Simulation summary

With r²SCAN, we obtain for CuPt3Hf2 (P4mm, #99) a mean Hf Bader volume of 12.2 Å3, a mean Pt Bader volume of 20.7 Å3 and a mean Cu Bader volume of 13.5 Å3.